crystal & symmetry & system & method & remark & work function [eV] \\
\hline
Mg2YAg & - & (110) film, about 7 Å thick, with In for the outermost Mg & PBEsol & - & 3.8 \\
Mg4 Sc1 Zn5 & No. 123 & (101) face, 12.8 Å thick & GAM & - & 3.7 \\
C1 Hf1 N2 Nb2 & No. 107 & (110) face, 4.4 Å thick & rev-vdW-DF2 & - & 3.3 \\
Te5 Ti1 & No. 63 & nanosheet, 2 monolayers & rVV10 & doubtful & 4.6 \\